Task: estimate the r²SCAN molecular dynamics result for the recoil ejection of HfF3 from the surface of fluorinated monoclinic HfO2(001), with 7.6 bridging F per nm², then modified (added HF: 0.9 per nm²) (kick along the outward normal to the group HfF3 as a whole with ligands that it shared with its neighbours, which has 4 Hf-O and 2 F-Hf bonds to the surface and whose Hf lies 1.74 Å below the highest atom, 1.06 nm² cell at 0 K, one trajectory after a recoil of 11.89 eV, the departing fragment being the kicked atoms with any ligands that hung on them, less any that have broken away) (remark: may be off, as the trajectory didn't conserve energy well).
Answer: force pulling the departing fragment back (at 218.21 fs) 1.15 eV/Å, force pulling the departing fragment back (at 300.71 fs) 0.68 eV/Å and force pulling the departing fragment back (at 419.23 fs) -1.12 eV/Å

Task: estimate the r²SCAN molecular dynamics result for the recoil ejection of CuH from the surface of pristine Cu(111) after an uptake of 9.1 H atoms nm⁻² (CuH kicked as a unit along the outward surface normal, shared ligands included, 9 Cu-Cu, 1 Cu-H and 2 H-Cu surface bonds, Cu 0.93 Å below the topmost atom, 0.66 nm² supercell, T = 0 K, one 5.359 eV recoil trajectory, fragment taken as the kicked atoms with whatever ligands clung to them, less any lost).
Answer: force pulling the departing fragment back (at 13.99 fs) 0.82 eV/Å, force pulling the departing fragment back (at 27.11 fs) 0.67 eV/Å, force pulling the departing fragment back (at 40.23 fs) 1.85 eV/Å, force pulling the departing fragment back (at 55.63 fs) 2.17 eV/Å, force pulling the departing fragment back (at 75.43 fs) 1.92 eV/Å and force pulling the departing fragment back (at 99.63 fs) 1.88 eV/Å

Q: What does r²SCAN molecular dynamics give for the recoil ejection of InCl from the surface of amorphous InGaZnO4 bearing OH, reconstructed and then loaded with 0.9 HCl per square nanometre (10.08 eV recoil of InCl as a whole along the outward surface normal, 5 In-O bonds to the surface, In 1.94 Å below the highest atom, 1.16 nm² cell, 0 K, single trajectory, departing fragment = kicked atoms plus any ligands still attached, minus any atoms that broke away) (remark: may be off, as the trajectory didn't conserve energy well; a learned potential made the glass)?
A: The force pulling the departing fragment back (at 176.8 fs) is 1.21 eV/Å, the force pulling the departing fragment back (at 233.8 fs) is 0.22 eV/Å, the force pulling the departing fragment back (at 285.92 fs) is 0.65 eV/Å and the force pulling the departing fragment back (at 342.76 fs) is 0.80 eV/Å.

Task: estimate the r²SCAN molecular dynamics result for the recoil ejection of SiF(OH) from the surface of amorphous SiO2 bearing OH, reconstructed and then loaded with 0.7 HF per square nanometre (15.68 eV recoil of SiF(OH) as a whole along the outward surface normal, 2 Si-O bonds to the surface, Si 2.58 Å below the highest atom, 1.45 nm² cell, 0 K, single trajectory, departing fragment = kicked atoms plus any ligands still attached, minus any atoms that broke away) (remark: a learned potential made the glass).
Answer: force pulling the departing fragment back (at 7.88 fs) 8.30 eV/Å, force pulling the departing fragment back (at 17.37 fs) 9.35 eV/Å, force pulling the departing fragment back (at 29.22 fs) 8.25 eV/Å, force pulling the departing fragment back (at 46.73 fs) 0.66 eV/Å, force pulling the departing fragment back (at 75.65 fs) -0.38 eV/Å and force pulling the departing fragment back (at 110.39 fs) 2.74 eV/Å

Q: What does r²SCAN molecular dynamics give for the recoil ejection of GeO from the surface of clean Ge(100)-p(2×2) buckled-dimer surface after addition of 18.8 O atoms per nm² (kick along the outward normal to the group GeO as a whole with ligands that it shared with its neighbours, which has 3 Ge-O and 1 O-Ge bonds to the surface and whose Ge lies 1.11 Å below the highest atom, 1.28 nm² cell at 0 K, one trajectory after a recoil of 18.21 eV, the departing fragment being the kicked atoms with any ligands that hung on them, less any that have broken away)?
A: The force pulling the departing fragment back (at 8.5 fs) is 5.17 eV/Å, the force pulling the departing fragment back (at 17.42 fs) is 6.33 eV/Å, the force pulling the departing fragment back (at 27.17 fs) is 6.41 eV/Å, the force pulling the departing fragment back (at 38.78 fs) is 6.39 eV/Å, the force pulling the departing fragment back (at 52.98 fs) is 5.53 eV/Å and the force pulling the departing fragment back (at 73.33 fs) is 2.35 eV/Å.

Q: What does r²SCAN molecular dynamics give for the recoil ejection of GaF from the surface of rearranged form of fluorinated β-Ga2O3(010), with terminal F and bridging F (single trajectory, E_recoil = 14.49 eV, GaF with its bridging ligands kicked collectively along the outward normal, 2 Ga–O + 3 Ga–F + 1 F–Ga bonds to the surface, Ga depth 1.57 Å below the top atom, cell area 1.37 nm², 0 K, leaving fragment = kicked atoms + ligands still attached − any lost)?
A: The force pulling the departing fragment back (at 9.47 fs) is 6.10 eV/Å, the force pulling the departing fragment back (at 20.1 fs) is 4.52 eV/Å, the force pulling the departing fragment back (at 32.06 fs) is 4.11 eV/Å, the force pulling the departing fragment back (at 44.54 fs) is 4.71 eV/Å, the force pulling the departing fragment back (at 62.05 fs) is 4.45 eV/Å and the force pulling the departing fragment back (at 83.26 fs) is 0.89 eV/Å.

Task: estimate the r²SCAN molecular dynamics result for the recoil ejection of AlCl2 from the surface of initially bare α-Al2O3(0001), then modified (O replaced by 2 Cl: 5.1 per nm²) (kick along the outward normal to the group AlCl2 as a whole, which has 2 Al-Cl bonds to the surface and whose Al lies 1.59 Å below the highest atom, 1.37 nm² cell at 0 K, one trajectory after a recoil of 4.294 eV, the departing fragment being the kicked atoms with any ligands that hung on them, less any that have broken away) (remark: may be off, as the trajectory didn't conserve energy well).
Answer: force pulling the departing fragment back (at 20.04 fs) 2.65 eV/Å, force pulling the departing fragment back (at 41.04 fs) 3.17 eV/Å and force pulling the departing fragment back (at 74.04 fs) 2.43 eV/Å

Q: What does r²SCAN molecular dynamics give for the recoil ejection of AlO from the surface of pristine Al(110) after an uptake of 4.4 O atoms nm⁻² (AlO kicked as a unit along the outward surface normal, shared ligands included, 1 Al-Al, 3 Al-O and 1 O-Al surface bonds, Al 0.94 Å below the topmost atom, 0.90 nm² supercell, T = 0 K, one 11.85 eV recoil trajectory, fragment taken as the kicked atoms with whatever ligands clung to them, less any lost)?
A: The force pulling the departing fragment back (at 108.25 fs) is 1.64 eV/Å, the force pulling the departing fragment back (at 178.38 fs) is -4.97 eV/Å, the force pulling the departing fragment back (at 206.05 fs) is 1.84 eV/Å, the force pulling the departing fragment back (at 235.59 fs) is -6.24 eV/Å and the force pulling the departing fragment back (at 259.22 fs) is 3.51 eV/Å.